Simulation summary

Cu$_3$Pt$_2$Zn$_8$ (space group C2/m)
functional: r²SCAN
D(E$_F$) with spin-orbit interaction: 0.29 per eV per atom
E$_{coh}$ (SOC): 2.79 eV/atom

ScMg2Sn (space group P4/mmm)
functional: r²SCAN
D(E$_F$) with spin-orbit interaction: 0.35 per eV per atom

GaIr$_3$Y$_2$ (space group R$\bar{3}$m)
functional: r²SCAN
D(E$_F$) with spin-orbit interaction: 0.52 per eV per atom

Ag$_3$AuSb$_4$Sr$_2$ (space group P$\bar{4}$m2)
functional: r²SCAN+rVV10
D(E$_F$) with spin-orbit interaction: 0.27 per eV per atom

Au$_5$Pd (space group Cmmm)
functional: r²SCAN
D(E$_F$) with spin-orbit interaction: 0.30 per eV per atom

Y2Pd3Pt3 (space group Pmmm)
functional: r²SCAN
D(E$_F$) with spin-orbit interaction: 0.56 per eV per atom

In$_3$PaTe$_6$Y$_2$ (space group C2/m)
functional: r²SCAN+rVV10
D(E$_F$) with spin-orbit interaction: 0.33 per eV per atom

Mo$_3$Ni$_2$Pt$_4$ (space group C2/m)
functional: r²SCAN
D(E$_F$) with spin-orbit interaction: 0.81 per eV per atom

Li$_8$PbSn$_2$ (space group R$\bar{3}$m)
functional: r²SCAN
D(E$_F$) with spin-orbit interaction: 0.19 per eV per atom

CaHfRh$_2$ (space group P4/mmm)
functional: r²SCAN
D(E$_F$) with spin-orbit interaction: 0.36 per eV per atom
E$_{coh}$ (SOC): 5.43 eV/atom

IrRuSc$_4$ (space group P4/mmm)
functional: r²SCAN
D(E$_F$) with spin-orbit interaction: 0.64 per eV per atom
E$_{coh}$ (SOC): 5.36 eV/atom

Ba2IrN (space group P4/mmm)
functional: r²SCAN+rVV10
D(E$_F$) with spin-orbit interaction: 0.71 per eV per atom

MgPt$_{12}$Y$_3$ (space group P4/mmm)
functional: r²SCAN
D(E$_F$) with spin-orbit interaction: 0.76 per eV per atom
E$_{coh}$ (SOC): 5.63 eV/atom

K2PaI8 (space group C2/m)
functional: r²SCAN+rVV10
D(E$_F$) with spin-orbit interaction: 0.25 per eV per atom

Hf3Ti4As4 (space group Immm)
functional: r²SCAN
D(E$_F$) with spin-orbit interaction: 0.49 per eV per atom

RuTa$_4$ (space group I4/m)
functional: r²SCAN
D(E$_F$) with spin-orbit interaction: 0.57 per eV per atom
E$_{coh}$ (SOC): 7.49 eV/atom